1. methylated amorphous SiO<sub>2</sub> with 2.8 × 10¹⁴ Si-CH<sub>3</sub>/cm² and 1.4 × 10¹⁴ OH/cm² (SiOCH model), reaction OH* + OctPO3H2 → C8H18O3P* + H2O (OctPO3H2 = octylphosphonic acid), 2.90 nm² cell: rev-vdW-DF2//r2SCAN+rVV10 (remark: not checked against measurements; one patch of a glass that a learned potential made; the slab may have a lower form) final-state energy with products adsorbed, relative to reactants at infinite separation -0.87 eV, ΔE, separated reactants → separated products -0.42 eV, energy required to desorb the gaseous product 0.45 eV
2. H abstraction from adsorbed AlH<sub>2</sub>(N(CH<sub>3</sub>)<sub>2</sub>), giving AlH(N(CH<sub>3</sub>)<sub>2</sub>)* + H*, on Mo(110): r2SCAN+rVV10//rev-vdW-DF2 (remark: this method puts whole depositions too far uphill; a bond is so stretched that an adsorbate may be little more than its pieces) surface reaction energy ΔE, each adsorbate in its own cell -0.19 eV
3. Ru–CH<sub>2</sub>CHCCH<sub>2</sub> bond cleavage in adsorbed Ru(CH<sub>2</sub>CHCCH<sub>2</sub>), giving Ru* + CH<sub>2</sub>CHCCH<sub>2</sub>*, on Ru(10-15): optB88-vdW//rev-vdW-DF2 (remark: this method puts whole depositions too far uphill) surface reaction energy ΔE, each adsorbate in its own cell 0.07 eV
4. reaction Co(iPr-dad)* → Co* + iPr-dad* on Si-terminated CoSi2(111), iPr-dad: 1,4-diisopropyl-1,4-diazabutadiene: RPBE//rev-vdW-DF2 (remark: this method puts whole depositions too far uphill) surface reaction energy ΔE, each adsorbate in its own cell 0.28 eV
5. acac* + HCOOH* → Hacac* + HCOO* on Rh(211), Hacac: acetylacetone (enol), acac: acetylacetonate: RPBE//rev-vdW-DF2 (remark: not checked against measurements) surface reaction energy ΔE, each adsorbate in its own cell -0.53 eV
6. the reaction W(C2H4)Cl4* → WCl4* + C2H4* on W(110): rev-vdW-DF2 (remark: this method puts whole depositions too far uphill) surface reaction energy ΔE, each adsorbate in its own cell -0.44 eV
7. otherwise H-covered 4H-SiC(000-1), reaction SiCl2(g) → SiCl2* (addition to dangling bonds; one Si atom bonds to the bare site) at a bare C atom, a neighbouring C bears H, 0.98 nm² cell: RPBE//r2SCAN+rVV10 (remark: not checked against measurements) energy of reaction, from isolated reactants to product -1.48 eV
8. otherwise H-terminated Si(001)-(2×1), reaction SiH2CH3* + H* → SiH2* + CH4(g) (elimination from an adsorbed fragment; the group's CH3 leaves with the other site's H) at the two atoms of one dimer (Ge-SiH2CH3 and Ge-H), 2.36 nm² cell: HSE06-D3(BJ)//r2SCAN+rVV10 (remark: not checked against measurements) E<sub>rxn</sub> to the isolated products, best site sampled 1.02 eV
9. reaction Ir(CH<sub>2</sub>CHCH<sub>2</sub>)(CO)<sub>3</sub>* + O* → Ir(CO)<sub>3</sub>* + CH<sub>2</sub>CH(CH<sub>2</sub>)O* on the Ir(111) surface: rev-vdW-DF2 (remark: this method puts whole depositions too far uphill; a bond is so stretched that an adsorbate may be little more than its pieces; a ligand is bound by another atom than usual) surface reaction energy ΔE, each adsorbate in its own cell -0.04 eV
10. bare TiN(100) slab, reaction Hf(MeCp)2Me(OMe) → Hf(MeCp)2Me* + OMe* (Hf(MeCp)2Me(OMe) = methoxo(methyl)bis(methylcyclopentadienyl)hafnium), 1.16 nm² cell: rev-vdW-DF2//r2SCAN+rVV10 (remark: not checked against measurements) energy change from isolated reactants to adsorbed products, surface annealed -0.92 eV
11. bond-breaking step that turns adsorbed PH<sub>2</sub> into adsorbed PH plus hydrogen adatom on Ni/Si-terminated NiSi(111): RPBE//rev-vdW-DF2 (remark: not checked against measurements) surface reaction energy ΔE, each adsorbate in its own cell -0.45 eV
12. reaction of adsorbed Si<sub>2</sub>H<sub>6</sub> with adsorbed Br to give adsorbed SiH<sub>3</sub>SiH<sub>2</sub> and HBr on the Si-terminated hexagonal MoSi<sub>2</sub>(10-11) surface: optB88-vdW//rev-vdW-DF2 (remark: not checked against measurements; the surface itself rearranges; a bond is so stretched that an adsorbate may be little more than its pieces) surface reaction energy ΔE, each adsorbate in its own cell 0.69 eV